{"compound": "InGaZnO4 glass", "system": "reaction Zn-O + H2O → Zn-OH + H-O of one molecule with one Zn-O bond, at one 1.99 Å bond picked for a low product, with the attacked Zn bonded to 4 O, and the leaving O to 1 Ga, 1 Zn and 1 In at angles of 100° and 116° to the bond", "method": "r²SCAN on r²SCAN+rVV10 geometries", "remark": "the same calculation in r2SCAN+rVV10 missed its lab check on reaction energies; a learned potential made the glass; other bonds change too; the search is unsure in glasses with a metal; the molecule falls apart with no barrier; includes a lasting rearrangement of the glass", "ΔE_rxn (vs. free molecule + empty glass, negative = favourable) [eV]": -0.38}
{"compound": "aqueous conversion of [Fe(NO3)(OH)(H2O)4]⁺ (octahedral, sextet, ligand bound by 1 O) to [Fe(NO3)(OH)(H2O)4]⁺ (pentagonal bipyramidal, sextet, ligand bound by 2 O)", "system": "ligand, in any protonation state: nitrate", "method": "ωB97M-V/SMD//B3LYP-D4 with no outer waters", "remark": "not checked against measurements; a structure keeps a stray imaginary mode", "ΔG° at 25 °C [kJ mol⁻¹]": -1.6}
{"compound": "HfO2:Co (6.25 cat%) in the monoclinic P21/c phase with compensating V_O on 3.12% of sites", "system": "0 GPa, Hf30Co2O62 quasirandom supercell, single configuration", "method": "r²SCAN+rVV10", "average clamped static dielectric constant": 16.8, "smallest principal static relative permittivity, strain-clamped": 14.1, "ε2^S (static, ε1^S ≤ ε2^S ≤ ε3^S, principal values)": 17.7, "maximum principal static dielectric constant, strain-clamped": 18.5}
{"compound": "γ-molybdenum monocarbide", "space_group": "#187", "system": "after r2SCAN structural relaxation", "method": "PBEsol + Boltzmann transport with a constant relaxation time", "remark": "the same calculation in r2SCAN missed its lab check on Hall coefficients for a constant mean free path", "ordinary Hall effect (OHE) coefficient in a weak a-axis magnetic field at 295 K (negative for electrons) [×10⁻¹⁰ m³/C]": 5.24, "low-field ordinary RH (295 K, H ∥ c) [×10⁻¹⁰ m³/C]": 7.34, "ordinary RH at 295 K (low-field limit, directional average, negative if electron-like) [×10⁻¹⁰ m³/C]": 5.94}
{"compound": "cubic gallium arsenide", "system": "hydrogen–nitrogen defect pair (H(i)–N(As)), most stable configuration of each charge state", "method": "DD-r²SCAN", "V_rel (q = +1, EF = VBM) [Å³]": -8.6, "V_rel (q = +1, EF = CBM) [Å³]": 9.5, "gradient of formation energy against tensile biaxial strain, (001) plane, charge +1, p-type limit (EF at VBM) [meV/%]": 46, "strain sensitivity of the defect formation energy under [110] uniaxial tensile stress, signed minimum over orientations (q = +1, Fermi level at VBM) [meV/%]": -16, "strain coefficient of the formation energy (tension positive) for uniaxial loading along [110] with free lateral relaxation, most positive over orientations, charge +1, Fermi level at EV [meV/%]": 61}
{"compound": "reaction Rh(acac)(cod)* → Rh(cyclo[CH2CH2CHCHCH2CHCHCH])(acac)* + H* on Rh(111) precovered with 1.3 acac per nm²", "system": "1.57 nm² cell, acac: acetylacetonate, cod: 1,5-cyclooctadiene", "method": "harmonic transition-state theory on RPBE//rev-vdW-DF2", "remark": "may be too fast, as any rise to the separated fragments isn't counted; the reactant is unbound in this method, so this means little", "base-10 logarithm of the forward reaction rate constant in s⁻¹ at 200 °C": 1.5, "base-10 logarithm of the forward reaction rate constant in s⁻¹ at 300 °C": 3.5, "base-10 logarithm of the forward reaction rate constant in s⁻¹ at 400 °C": 4.9}
{"compound": "a free-standing (001) film of 6 cation layers cut from non-polar orthorhombic (Pbcn) Hf0.5Zr0.5O2", "system": "indexed on a 5.0 × 5.7 × 5.2 Å cell, Hf and Zr in alternate planes, bare", "method": "one-shot HSE06 on r²SCAN+rVV10 orbitals and geometries", "remark": "not checked against measurements", "surface energy per unit area (mean of both faces) [J/m2]": 1.58, "E_rel (reference: bulk monoclinic P21/c) [meV per cation]": 547.2, "relative energy of the parent bulk polymorph, referenced to bulk monoclinic P21/c [meV per cation]": 82.6}
{"compound": "the third transition state in the aqueous cleavage of the Si-O bond of Si(OSiH3)(OH)2-OH (a cluster model of SiO2) by HF2⁻", "system": "3 further explicit waters, etchant at 1 mol/L, associative path; at this point: Si-O breaks", "method": "B3LYP-D4/C-PCM", "d(Si–O) for the bond to the leaving group [angstrom]": 2.254, "unsigned wavenumber of the imaginary mode [1/cm]": 142}
{"compound": "Zn/Zr co-substituted wurtzite GaN with cation-site fractions of 25% Zn and 25% Zr", "system": "σ = 0, monodomain, single SQS configuration, Ga24Zn12Zr12N48", "method": "HSE06 hybrid DFT", "remark": "not checked against measurements", "elastic modulus C11 [GPa]": 266, "elastic modulus C12 [GPa]": 132, "elastic modulus C13 [GPa]": 115, "elastic modulus C33 [GPa]": 203, "elastic modulus C44 [GPa]": 74}
{"compound": "amorphous Ta2O5 with 4.7 OH per nm²", "system": "reaction O-H* + Ru(dmpd)2 → O-Ru(dmpd)* + Hdmpd (Ru(dmpd)2 = bis(2,4-dimethylpentadienyl)ruthenium), 1.27 nm² cell", "method": "optB88-vdW//r²SCAN+rVV10", "remark": "not checked against measurements; one patch of a glass that a learned potential made; the slab has a lower form", "reaction energy including product desorption, relative to the separated reactants [eV]": -0.04}
{"compound": "ML SnTe (structure type: SnS)", "system": "uniaxial strain ε = -2% (armchair), other in-plane axis fixed, optimized from a polar initial guess", "method": "DFT (PBEsol)", "remark": "not checked against measurements; it has no polar well", "VBM energy with the top-side vacuum level set to zero [eV]": -3.778, "CBM energy referenced to the top-surface vacuum level [eV]": -3.462}
{"compound": "gas-phase ion-pair formation e⁻ + SnCl2(OMe) → SnCl2⁻ + OCH3⁺ (rearranged) + e⁻", "method": "PBE0-D3(BJ)//ωB97X-D3(BJ)", "remark": "not checked against measurements", "thermodynamic threshold (T = 0 K) [eV]": 6.98}
{"compound": "the gas-phase ion-pair formation e⁻ + SnHEt3 → SnEt3⁺ + H⁻ + e⁻", "method": "B2GP-PLYP-D3(BJ)//ωB97X-D3(BJ)", "remark": "not checked against measurements", "thermodynamic threshold (T = 0 K) [eV]": 8.70}
{"compound": "interstitial F in amorphous In-Ga-Zn-O with an In:Ga:Zn atomic ratio of 3:1:1", "system": "at a site where it rests at charge -1 as a fluoride ion, with F bonded to Zn at 2.13 Å, In at 2.21 Å, Ga at 2.24 Å, Fermi level at the conduction band minimum, against ½F2", "method": "HISS", "remark": "a learned potential made the glass; not checked against measurements; one site in one model", "formation energy at charge -1 [eV]": -3.57}
{"compound": "amorphous SiO2 with 4.1 OH per nm²", "system": "(benzene)(1,3-cyclohexadiene)ruthenium adsorbed on a full inhibitor layer of bis(dimethylamino)dimethylsilane (bound by SiMe2(NMe2)2 + H* → SiC4H12N* + C2H7N; 2.1 per nm²), less one molecule per cell,, 1.45 nm² cell, gas at 10 Pa", "method": "transition-state theory on rev-vdW-DF2//r²SCAN+rVV10", "remark": "not checked against measurements; one patch of a glass that a learned potential made; the reference layer relaxed to a lower form; the slab has a lower form; with estimated vibrations", "log10(equilibrium coverage) of the molecularly adsorbed species at 250 °C, as a fraction of sites and with reactions neglected": -7.9}
{"compound": "protonolysis reaction BCl3(g) + HI(g) → BCl2I(g) + HCl(g)", "method": "transition-state theory with Eckart tunneling on PBE0-D3(BJ)//ωB97X-D3(BJ)", "remark": "the same calculation in ωB97M-V missed its lab check on rates", "log10(k∞/cm³ molecule⁻¹ s⁻¹) at 100 °C": -24.8, "log10(k∞/cm³ molecule⁻¹ s⁻¹) at 200 °C": -22.2, "log10(k∞/cm³ molecule⁻¹ s⁻¹) at 300 °C": -20.5, "log10(k∞/cm³ molecule⁻¹ s⁻¹) at 400 °C": -19.2}
{"compound": "Kr–Cd pair (neutral atoms, isolated)", "system": "lowest potential curve found, separated-atom asymptote set to zero", "method": "scalar-relativistic PBE0", "remark": "not checked against measurements", "V(r = 0.7 Å) [eV]": 864.3, "V(r = 0.8 Å) [eV]": 531.1, "V(r = 0.9 Å) [eV]": 325.8, "V(r = 1 Å) [eV]": 203.8, "V(r = 1.1 Å) [eV]": 131.4, "V(r = 1.2 Å) [eV]": 87.07}
{"compound": "gas-phase reaction Sc(guan)3 → Sc(guan)2 + guan", "system": "guan: N,N'-diisopropyl-2-dimethylamidoguanidinato", "method": "a collision-limit estimate on ωB97M(2)//PBE0-D3(BJ)", "remark": "not checked against measurements; the functionals disagree widely", "log₁₀ of the upper-bound high-pressure-limit rate coefficient in s⁻¹ at 200 °C": -29.2, "log₁₀ of the upper-bound high-pressure-limit rate coefficient in s⁻¹ at 300 °C": -20.0, "log₁₀ of the upper-bound high-pressure-limit rate coefficient in s⁻¹ at 400 °C": -13.6}
{"compound": "Si0.5Ge0.5(100)-2×1 capped with one F per dimer atom", "system": "etch step (*Si)GeF3 + F2(g) → *SiF + GeF4(g) (F2 breaking the last Ge-Si back bond; once the site has reacted with 2 F2), Ge site with initial d(Ge–F) = 1.70, 1.74, 1.75 Å and d(Ge–Si) = 2.38 Å, 1.22 nm² supercell", "method": "rev-vdW-DF2//r²SCAN+rVV10", "remark": "not checked against measurements; one random arrangement of the alloy", "adsorption energy of the reactant in the initial state, negative when bound [eV]": -0.08, "reaction energy at infinite separation of both reactants and products [eV]": -6.04}
{"compound": "diffusion of the Al vacancy along the coincidence interface of NiAl(110) with Ta-terminated WC-type TaN(0001)", "system": "periodic interface cell with 13:20 surface cells, 16.1° between the lattices, TaN strain 1.5% × -0.6%", "method": "RPBE", "remark": "the same calculation in r2SCAN missed its lab check; an idealized interface; may depend on the cell's width", "segregation energy relative to the same defect in bulk NiAl (negative = favourable) [eV]": -1.15}
{"compound": "conversion of adsorbed Ir(acac)2 and adsorbed O to adsorbed Ir(CH3C(O)CC(CH3)O)(acac) and adsorbed OH on Ir(111)", "system": "acac: acetylacetonate", "method": "harmonic transition-state theory on rev-vdW-DF2", "remark": "this method missed its lab check on barriers; the barrier may be too low, as DFT didn't follow the whole path", "log10 k_fwd (s⁻¹ per site, unit coverages) at 200 °C": -2.0, "log10 k_fwd (s⁻¹ per site, unit coverages) at 300 °C": 0.4, "log10 k_fwd (s⁻¹ per site, unit coverages) at 400 °C": 2.1, "log10 of the backward rate constant in site⁻¹ s⁻¹ at 300 °C and unit coverages": -4.4}
{"compound": "Ar–Xe pair (neutral atoms, isolated)", "system": "lowest state found, impact parameter b = 0, vs. Ecm", "method": "scalar-relativistic Hartree-Fock", "remark": "the same calculation in r2SCAN missed its lab check on noble gases' repulsion below 80 eV", "r_min at 1000 eV [angstrom]": 0.604, "r_min at 3000 eV [angstrom]": 0.4072}
{"compound": "Hf0.5Zr0.5O2:Ca (3.12 cat%) in the monoclinic P21/c phase with compensating V_O on 1.56% of sites", "system": "epitaxial constraint: polar phase (001), biaxial strain -1%, orientation of lowest energy for this phase, 1 SQS, Zr16Hf15CaO63", "method": "r²SCAN+rVV10", "average Born effective charge of Ca [e]": 2.56, "average Born effective charge of Hf [e]": 5.16, "average Born effective charge of Zr [e]": 5.23, "average Born effective charge of O [e]": -2.60}
{"compound": "gas-phase reaction SiMe3(OEt) → SiHMe3 + MeCHO", "method": "transition-state theory on ωB97M-V//PBE0-D3(BJ)", "remark": "not checked against measurements", "common logarithm of the unimolecular rate coefficient in the high-pressure limit (s⁻¹), 200 °C": -20.3, "common logarithm of the unimolecular rate coefficient in the high-pressure limit (s⁻¹), 300 °C": -14.4, "common logarithm of the unimolecular rate coefficient in the high-pressure limit (s⁻¹), 400 °C": -10.3}
{"compound": "cluster of 2 Mo atoms on adsorbate-free Si(100) in the p(2×2) buckled-dimer reconstruction", "system": "lowest in energy among the heaped or upright isomers", "method": "r²SCAN+rVV10", "remark": "may include a change of the surface itself; an atom lies within the surface", "d_min(Mo-Mo) in the cluster [angstrom]": 2.16, "min. distance to a surface silicon atom [angstrom]": 2.59, "net atomic charge summed over the cluster, Bader method [e]": 0.90, "total Hirshfeld spin moment of the cluster [μ_B]": 1.4, "adhesion energy relative to the free cluster frozen in its supported geometry (positive = bound) [eV]": 5.41}
{"compound": "amorphous In-Ga oxide (In:Ga = 3:1)", "system": "O atom (bonded to 3 In at 2.08 to 2.24 Å), defect-free, quenched sample 1", "method": "HSE06 on r²SCAN geometries", "remark": "such values missed their lab check; a learned potential made the glass", "NQCC C_Q for ¹⁷O [MHz]": -4.14}
{"compound": "Zn+Ta co-substituted rocksalt GaN (cation-site fractions: 4.17% Zn, 2.08% Ta)", "system": "0 GPa, Ga45Zn2TaN48 quasirandom supercell, single configuration", "method": "DFT (PBEsol)", "remark": "the same calculation in r2SCAN+rVV10 missed its lab check", "ΔE vs. wurtzite (B4) [meV per formula unit]": 801.2}
{"compound": "H-occupied O vacancy in amorphous Ga-Zn oxide with Ga:Zn = 2:1", "system": "site mean", "method": "r²SCAN + transition-state theory", "remark": "a learned potential made the glass; not checked against measurements", "log10 of the hop rate (s⁻¹) for the lowest-barrier H jump between metal atoms, charge state +1, 100 °C": -10.9, "log10 of the hop rate (s⁻¹) for the lowest-barrier H jump between metal atoms, charge state +1, 250 °C": -4.0, "log10 of the hop rate (s⁻¹) for the lowest-barrier H jump between metal atoms, charge state +1, 400 °C": -0.1}
{"compound": "BH3 adsorbed on fluorinated α-Al2O3(0001), with 15.3 bridging F per nm²", "system": "coverage 0.73 per nm², intact", "method": "r²SCAN+rVV10", "remark": "not checked against measurements", "adsorption energy relative to ½ B2H6 [eV]": 0.86}
{"compound": "amorphous In-Ga-Zn-O (In:Ga:Zn = 1:1:2)", "system": "In atom (bonded to 5 O; to 6 O without the defect; 2.45 Å from the defect) at an O vacancy (charge 0; the missing O was bonded to 1 In, 1 Ga and 2 Zn; nearest metals Zn at 1.8 Å, Ga at 2.1 Å, In at 2.5 Å, Zn at 2.6 Å and Zn at 2.9 Å)", "method": "r2SCAN meta-GGA", "remark": "not checked against measurements; a learned potential made the glass; with the core hole its sign may differ", "initial-state indium 1s core-electron binding energy minus its mean value in the film without defects [eV]": -0.08, "initial-state In 1s core-level binding energy shift relative to the same atom in the defect-free structure [eV]": 0.30}
{"compound": "amorphous In-Ga-Zn-O (In:Ga:Zn = 1:3:6)", "system": "Zn atom (bonded to 4 O; 2.65 Å from the defect) at interstitial H (charge -1; as a hydroxyl; nearest metals Ga at 2.4 Å, Zn at 2.6 Å, In at 2.7 Å, In at 2.7 Å and Zn at 3.0 Å)", "method": "r2SCAN meta-GGA", "remark": "such values missed their lab check; a learned potential made the glass; metals trap two of the electrons, and in HSE06 such forms are almost never as stable as charge +1", "⁶⁷Zn quadrupole coupling C_Q (eQV_zz/h) [MHz]": -13.3, "asymmetry parameter of the nuclear quadrupole interaction": 0.65}
{"compound": "AlN(0001) with 75% of the surface Al atoms bearing NH2 and 25% bearing NH3", "system": "tricarbonyl(2,3-dimethylbutadiene)ruthenium adsorbed, supercell area of 1.00 nm²", "method": "transition-state theory on rev-vdW-DF2//r²SCAN+rVV10", "remark": "not checked against measurements; the polar slab has an unscreened field", "150 °C rate constant for desorption as the intact molecule, as log10(k/s⁻¹)": 12.5}